bixbyite In2O3 (space group Ia-3), Zn on In's site next to Zr on In's site, charge +1, spin 1/2, on the In site with 6 O at a mean 2.19 Å and the In site with 6 O at a mean 2.19 Å, about C1 symmetry, nucleus: Zr with 6 O at 2.06 to 2.19 Å, part of the defect, 6.17 Å from the atom with the most spin by HSE (remark: the isotropic part is numerically unsure by about 3 MHz; the isotropic part lacks core polarization) → ⁹¹Zr principal hyperfine coupling constant of smallest magnitude -0.03 MHz, ⁹¹Zr principal hyperfine coupling constant of intermediate magnitude 0.15 MHz, ⁹¹Zr hyperfine interaction tensor eigenvalue of greatest magnitude 0.18 MHz
HfZrO4 (space group Pc), Cr on Hf's site, polar orthorhombic phase, Hf and Zr in alternate (001) planes, charge -1, spin 3/2, about C1 symmetry, nucleus: Zr with 7 O at 2.04 to 2.27 Å, 3.36 Å from the atom with the most spin by HSE (remark: hardly checked against measurements for such a metal; the isotropic part is numerically unsure by about 3 MHz; the isotropic part lacks core polarization) → ⁹¹Zr principal hyperfine coupling constant of smallest magnitude -2.03 MHz, ⁹¹Zr principal hyperfine coupling constant of intermediate magnitude -2.24 MHz, ⁹¹Zr hyperfine interaction tensor eigenvalue of greatest magnitude -3.01 MHz
m-HfO₂, nearest-neighbor Sr_Hf–Zr_Hf pair, charge -1, spin 1/2, about C1 symmetry, nucleus: Zr with 7 O at 1.94 to 2.29 Å, part of the defect, 3.84 Å from the atom with the most spin by HSE (remark: the isotropic part is numerically unsure by about 3 MHz; the isotropic part lacks core polarization) → ⁹¹Zr principal hyperfine coupling constant of smallest magnitude -0.09 MHz, ⁹¹Zr principal hyperfine coupling constant of intermediate magnitude 0.16 MHz, ⁹¹Zr hyperfine interaction tensor eigenvalue of greatest magnitude 0.21 MHz
monoclinic O₂Zr, nearest-neighbor C_O–Ca_Zr pair, charge -1, spin 1/2, on the O site with 3 Zr at a mean 2.09 Å, about C1 symmetry, nucleus: Zr with 6 O at 2.05 to 2.31 Å and 1 C at 2.25 Å, 2.25 Å from the atom with the most spin by HSE (remark: the isotropic part is numerically unsure by about 3 MHz; the isotropic part lacks core polarization) → ⁹¹Zr principal hyperfine coupling constant of smallest magnitude 7.97 MHz, ⁹¹Zr principal hyperfine coupling constant of intermediate magnitude 12.5 MHz, ⁹¹Zr hyperfine interaction tensor eigenvalue of greatest magnitude 13.2 MHz